Computed values

DFT-HSE06 predicts that Bi3SbGe2O10 [P1] (remark: doubtful: it includes the strain energy of another functional's geometry) has an energy of mixing from Bi2GeO5 and Sb2GeO5 in the Cmc21 structure of 3.055 meV/atom.